| compound | case | theory | remark | result |
|---|---|---|---|---|
| Q³ α-cristobalite SiO2(101) surface (4.9 SiOH nm⁻²) | band of the O-H stretch of weakly hydrogen-bonded OH bonded to Ga and Si (one mode per cell) at the reacting site after the step O-H* + GaMe3 → O-GaMe2* + CH4, simulation cell of 1.6 nm² | r2SCAN+rVV10 | the product may have lower forms | average bond length for the stretching mode 0.975 Å; Cartesian harmonic force constant k coupling the two atoms along their bond 44.4 eV/Å²; d_HB(H···O) 2.21 Å |
| Si(100)-(2×1):H with one H bonded to each Si of every dimer | band of the C-C stretch of CH bonded to two C and Hf (2 modes per cell) at the reacting site after the step Si-H* + HfCp(NMe2)3 → Si-Hf(C5H5)(NMe2)2* + HNMe2, simulation cell of 1.2 nm² | r2SCAN+rVV10 | the product may have lower forms | average bond length for the stretching mode 1.416 Å; Cartesian harmonic force constant k coupling the two atoms along their bond 29.0 eV/Å²; contrib. of named motion to band 72 % |